Computed values

formula	space group	case	functional	remark	result	observed
ScSbTe3	Pnma	Y substituting for Sc, 25% Y	PBEsol	-	calculated widest gap near the Fermi level 0.591 eV; calculated gap between filled and empty levels 0.591 eV	-
rutile TiO2	P42/mnm	Re substituting for Ti, 1 in 16	LDA	-	calculated widest gap near the Fermi level 1.030 eV; calculated gap between filled and empty levels 0.000 eV	undoped TiO2 (rutile, P42/mnm): band gap 3.0 eV (direct)
K2SrCr2O8	R-3m	-	DSH	-	calculated widest gap near the Fermi level 6.470 eV; calculated gap between filled and empty levels 6.470 eV	-
InGa3P2As2	P3m1	-	MS-B86bl	-	calculated widest gap near the Fermi level 0.819 eV; calculated gap between filled and empty levels 0.819 eV	-
Cd4Sn5GeO16	P-1	neutral vacancy on the oxygen sublattice (VO) (site 7 of 8), calculated in a cell of 26 atoms	RS-DDH	doubtful	calculated widest gap near the Fermi level 1.409 eV	-
NaAg3S2	Fd-3m	neutral Ag vacancy, 24-atom cell	PBEsol	-	calculated widest gap near the Fermi level 1.012 eV; calculated gap between filled and empty levels 0.000 eV	-
InAl5P6	C222	-	PBEsol	-	calculated widest gap near the Fermi level 1.491 eV; calculated gap between filled and empty levels 1.491 eV	-
cobalt yellow (K3CoN6O12)	-	-	r2SCAN+rVV10	-	calculated widest gap near the Fermi level 3.106 eV; calculated gap between filled and empty levels 3.106 eV	-
RbIrPoO6	P312	-	B3LYP	-	calculated widest gap near the Fermi level 1.191 eV; calculated gap between filled and empty levels 1.191 eV; largest spin moment on one atom 1.111 μB	-
ordered Sr0.75Ca0.25S	P4/mmm	substitutional nitrogen impurity at the sulfur site (NS) (next to 6 Sr), 1 of 16 replaced	DD-r2SCANH	doubtful	calculated widest gap near the Fermi level 3.084 eV	-
La5GaTe8	I-4	substitutional strontium impurity at the lanthanum site (SrLa) (site 2 of 2), 1 of 10 replaced	r2SCAN	-	calculated widest gap near the Fermi level 0.841 eV; calculated gap between filled and empty levels 0.000 eV	-
In3Se2S	P3m1	-	r2SCAN+D3(BJ)	-	calculated widest gap near the Fermi level 0.931 eV; calculated gap between filled and empty levels 0.931 eV	-